Calculated properties

At the r²SCAN level, Bi on Si's site in Si2N2O in Cmc21 (net spin 0 μB at charge -1 and 1 μB at charge -2) (remark: it has rearranged away from the named sites; one charge is never the lowest (negative U); such values missed their lab check) shows a ΔE_rel at q = -1, initial geometry q = -2 of 1.26 eV, a Huang–Rhys factor on the q = -1 potential energy surface, starting from the q = -2 structure of 60, an effective phonon energy ħΩ in charge state -1, along the -1/-2 configuration coordinate of 17 meV, a ΔE_rel at q = -2, initial geometry q = -1 of 1.20 eV, a Huang–Rhys factor on the q = -2 potential energy surface, starting from the q = -1 structure of 71 and an effective phonon energy ħΩ in charge state -2, along the -1/-2 configuration coordinate of 14 meV.
At the r²SCAN level, an O atom (bonded to 3 Ga; 3.07 Å from the defect) at interstitial H (charge +1; as a hydroxyl; nearest metals Ga at 2.3 Å, In at 2.4 Å, Ga at 2.5 Å, In at 2.7 Å and Ga at 2.8 Å) in amorphous indium-gallium oxide (1:5 In:Ga) (remark: not checked against measurements; a learned potential made the glass; without the cell's charged background, about 0.2 eV higher per unit of positive charge; with the core hole its sign may differ) shows an initial-state O 1s core-level binding energy shift relative to the O average in the defect-free film of -0.14 eV and an initial-state O 1s core-level binding energy shift relative to the same atom in the defect-free structure of 0.18 eV.
At the HSE06 on r2SCAN geometries level, a Ga atom (neighbours O at 1.84, 1.87, 1.95 and 2.31 Å; H at 1.67 Å; nearest metal Ga at 3.15 Å; 1.67 Å from the defect) at an O vacancy holding one H (charge +1; as H on metal; the missing O was bonded to 3 Ga; nearest metals Ga at 1.7 Å, Ga at 2.1 Å, Ga at 2.3 Å, Ga at 3.3 Å and Ga at 3.3 Å) in amorphous Ga₂O₃ (remark: such values missed their lab check; a learned potential made the glass) shows a C_Q(⁷¹Ga) of -22.6 MHz and a quadrupole asymmetry parameter η of 0.32.
At the rev-vdW-DF2 level, the reaction Si3H8* → SiH3SiH2SiH2* + H* on Si-terminated tetragonal MoSi2(112) precovered with 6.5 Br per nm² (1.24 nm² cell) (remark: not checked against measurements; the surface itself rearranges; the layer rearranges into a higher form than its reference, and a lower one may exist; the layer has a lower arrangement that the search missed) shows a ΔE_rxn (species adsorbed separately) of -0.03 eV.
According to HSE06 ΔSCF on r2SCAN+rVV10 geometries, an F atom (bonded to Si of the surface) of reacted BF3 (split into BF2 (on Ge) and F (on Si)) on bare Si0.5Ge0.5(100), with buckled dimers (p(2×2)) (coverage 0.82 per nm²) (remark: not checked against measurements; one random arrangement of the alloy; other products may be lower) has a F 1s core-electron binding energy shift (ΔCEBE) relative to F bound to B in an isolated BF₃ molecule of -4.60 eV.
At the rev-vdW-DF2 level, dissociation of adsorbed HCl into adsorbed Cl and H on Si-terminated TaSi₂(10-12) precovered with 5.2 Cl per nm² (in-plane cell area 1.53 nm²) shows a TS Cl···H distance (bond cleavage) of 1.52 Å, a transition-state imaginary-mode wavenumber with immobile slab atoms, sign dropped of 600 cm⁻¹, a total net Bader charge of the adsorbed species in the TS geometry of -0.27 e and a ZPE correction to the forward barrier of -0.11 eV.
At the r²SCAN level, an In atom (bonded to 6 O; 3.16 Å from the defect) at interstitial H (charge +1; as a hydroxyl; nearest metals Ga at 2.5 Å, In at 2.7 Å, In at 2.7 Å, Ga at 2.8 Å and In at 3.1 Å) in amorphous indium-gallium oxide (1:1 In:Ga) (remark: such values missed their lab check, which had only other elements; a learned potential made the glass) shows a C_Q(¹¹⁵In) of -142 MHz and a quadrupole asymmetry parameter η of 0.32.
According to PBEsol on HSE06 geometries, C on N's site next to Zr on Al's site in wurtzite AlN in P63mc (charge -1, spin 1/2, about Cs symmetry, nucleus: Al with 4 N at 1.87 to 1.93 Å, 2.91 Å from the atom with the most spin, mean of 2 alike) has an aluminum-27 nuclear quadrupole coupling eQV_zz/h of -2.74 MHz and a site spin magnetisation (Voronoi-cell integration) of 0.049 electrons.
At the PBEsol + non-self-consistent spin-orbit coupling on rescaled r2SCAN geometries level, a free-standing 0.99 nm diameter [110] nanowire of Os2Al3 in I4/mmm (25 atoms per repeat, as Al15Os10, 300 K, current along the wire) (remark: not checked against measurements; partly reconstructed from the ideal cut; functionals differ widely on its moments) shows a ballistic conductance at E − EF = -0.2 eV of 4.06 G₀, a ballistic conductance at E − EF = -0.1 eV of 4.33 G₀, a ballistic conductance at E − EF = +0.1 eV of 3.79 G₀ and a ballistic conductance at E − EF = +0.2 eV of 4.08 G₀.
At the r²SCAN level, zinc-doped ZrO₂ in the polar Pca2_1 phase, Zn on 3.12% of cation sites with compensating V_O on 1.56% of O sites (uniform switching with polar-spacer interchange, (111) film, ε_biax = -2%, one quasirandom Zr₃₁ZnO₆₃ cell) (remark: the same calculation in r2SCAN+rVV10 missed its lab check; real films switch at far lower fields) shows an intrinsic coercive field from the maximum slope of the switching path, forward of 6.8 MV/cm and an intrinsic coercive field from the maximum slope of the switching path, backward of 3.9 MV/cm.
At the ωB97M-V//r2SCAN+rVV10 level, the reaction O-H* + (O)2Ti(NMe2)2* → (O)3Ti(NMe2)* + HNMe2 (later ligand exchange; following O-H* + Ti(NMe2)4 → O-Ti(NMe2)3* + HNMe2 and then O-H* + O-Ti(NMe2)3* → (O)2Ti(NMe2)2* + HNMe2; the grafted Ti is bonded to two O of the surface) on hydroxylated anatase TiO₂(001), OH_t density = 4.7 nm⁻² (t = terminal) (A = 1.28 nm² per surface cell) (remark: not checked against measurements; other bonds change too; the proton has already passed before the step; the starting fragment isn't quite the equation's) shows a reaction energy to the separated products of 0.62 eV, a surface reaction energy excluding product desorption of -0.79 eV and a desorption energy E_des (gaseous product) of 1.41 eV.
At the r2SCAN+rVV10 level, the ligand transfer O* + SF4 → O-SF3* + F*, which hands F to a top Cu atom (originally bonded to 3 O) on bare CuO(111) (1.39 nm² cell) (remark: r2SCAN+rVV10 distorts this crystal's cell) shows a zero-point energy correction to the reaction energy, from separated reactants to product of 0.01 eV.
According to LAK on r2SCAN geometries, a Zn atom (bonded to 5 O; to 4 O without the defect; 3.75 Å from the defect) at an O vacancy holding two H (charge 0; as two H on metals; the missing O was bonded to 1 Ga and 2 Zn; nearest metals Ga at 1.9 Å, Zn at 1.9 Å, Zn at 2.1 Å, Zn at 3.1 Å and Ga at 3.3 Å) in amorphous In-Ga-Zn oxide (In:Ga:Zn = 1:1:2) (remark: such values missed their lab check; a learned potential made the glass) has a ⁶⁷Zn NMR quadrupolar coupling parameter C_Q of 13.5 MHz.
At the PBEsol level, the carbon interstitial next to a vacancy on the silicon sublattice (Cᵢ–V_Si) in TiSi₂ (titanium disilicide) in Cmcm (vacancy on the 4c Si site whose nearest neighbor is Si at 2.51 Å, in a hole beside the vacant site) (remark: not checked against measurements) shows a formation energy relative to that of C on Si's site, at the 4c Si site whose nearest neighbor is Si at 2.51 Å of -0.31 eV, a formation energy relative to the most stable C site in the extreme Ti-rich limit, where a native defect has zero formation energy of 0.84 eV, a formation energy relative to the most stable C site in the extreme Si-rich limit, where a native defect has zero formation energy of 1.61 eV and a relative formation energy of C (most stable site = 0) at chemical potentials midway between the two limits of 0.84 eV.
According to rev-vdW-DF2, O₃ on the unpassivated, W-terminated (0001) surface of WC (coverage 1.14 per nm², reacted: split into 3 × O (on W), 2 O-O bonds opened) (remark: the same calculation in r2SCAN+rVV10 missed its lab check) has a reactive adsorption energy relative to the gas-phase molecule (negative = exothermic) of -15.71 eV.
According to HSE06 ΔSCF, an O atom (bonded to 1 Al at 1.78 Å, 1 Ga at 1.88 Å and 1 In at 2.23 Å; 2.0 Å from the defect's centre; 0.5 Å into the amorphous InGa3Zn2O8 from the interface) at an O vacancy (charge 0; 0.2 Å into the amorphous InGa3Zn2O8 from the interface) in a stack of amorphous Al2O3 on amorphous InGa3Zn2O8 (remark: atoms' shifts narrowly missed their lab check; one small model of the interface) has an O 1s binding energy shift relative to the average inside the defect-free amorphous InGa₃Zn₂O₈ of -0.19 eV.
According to transition-state theory on PBEsol with r2SCAN+rVV10's prefactor, a lone Ag adatom on biaxially stretched single-layer WSe₂ (1.5% tensile strain) (remark: the same calculation in r2SCAN+rVV10 missed its lab check on barriers; only a scale, as the barrier is under 3 kT) has an adatom hop rate per path along the easy diffusion direction at 100 °C of 7.4e+10 s⁻¹, an adatom hop rate per path along the easy diffusion direction at 250 °C of 1.5e+11 s⁻¹ and an adatom hop rate per path along the easy diffusion direction at 400 °C of 2.2e+11 s⁻¹.
According to PBEsol on r2SCAN geometries, potassium diffusing by the vacancy mechanism in Ru (ruthenium metal) in P6₃/mmc (on the Ru sublattice, in a pair with one Ru vacancy) (remark: not checked against measurements) has a migration barrier in all three dimensions of 2.79 eV, a peak energy of the highest impurity–vacancy exchange step, measured from the most strongly bound impurity–vacancy pair of 2.79 eV and an Eb(solute–vacancy), with Eb > 0 for attraction of 1.61 eV.
At the HSE06-D3(BJ) on r2SCAN+rVV10 geometries level, one H2 molecule on free-standing pristine monolayer 1H-WS2 (remark: r2SCAN+rVV10 missed its lab check on the few such cases measured; the gas bonds to the opening on its way, and may stay there; the molecule splits and forms again on the way; partly strain, at r2SCAN+rVV10's lattice constant) shows an energy at the top of the permeation barrier, measured from the gas-phase level of 5.15 eV.
At the r²SCAN level, indium replacing aluminum (In_Al) in OsAl in Pm-3m shows a net Bader charge of indium of 0.72 e, a local magnetic moment on In of 0 Bohr magnetons, a V_rel of 7.0 Å3, a shortest In-Os interatomic distance of 2.67 Å and a shortest In-Al interatomic distance of 3.01 Å.
At the HSE06 on r2SCAN+rVV10 geometries level, Y-doped antipolar orthorhombic Pbca Hf₀.₇₅Zr₀.₂₅O₂ with 12.5% Y on the cation sites and 3.12% charge-compensating O vacancies on the O sites (stress-free, Hf₂₁Zr₇Y₄O₆₂ SQS supercell, one configuration) (remark: not checked against measurements) shows a HOMO energy relative to the polar Pca2_1 phase, anion-aligned of -0.07 eV and a conduction-band offset relative to the polar Pca21 phase (anion-aligned) of -0.06 eV.
According to HISS, an O vacancy with added 2 F near the interface of amorphous HfO2 on amorphous SiO2 (2.0 Å into the amorphous HfO2 from interface 1) (remark: one site in one model; a nearby site is lower; a lower state of another sort isn't counted; not checked against measurements) has a binding energy of 2 F relative to free atoms (positive = bound), in charge state +1 before and after of 8.97 eV.
According to BEEF-vdW on rev-vdW-DF2 geometries, an ordered monolayer of the carboxylic acid C13H26O2 (R-COOH → RCOO* + ½ H2, R = dodecyl) on bare CoSi2(111), ending in a Si-Co-Si trilayer (4.1 molecules per square nanometre, with 2 in the computational cell) (remark: not checked against measurements) has an energy change per molecule on reaction of the gas with the uncoated surface (negative if energy is released) of -1.91 eV and a surface work function prior to functionalisation of 5.37 eV.
According to r2SCAN ΔSCF, hafnium replacing lanthanum next to zirconium replacing lanthanum (Hf_La–Zr_La) in hexagonal lanthana in P-3m1 (charge +2, on the O site with 4 La at 2.37 to 2.45 Å, atom: Zr with 5 O at 2.01 to 2.16 Å, part of the defect) (remark: such values missed their lab check, which had only other elements) has a Zr 3d BE shift referenced to the zirconium-on-lanthanum defect with charge +1 of -0.08 eV, an initial-state contribution to the Zr 3d core-level shift relative to substitutional Zr on the La site in charge state +1 of -0.19 eV and a final-state component of the Zr 3d CLS (vs. Zr_La with q = +1) of 0.11 eV.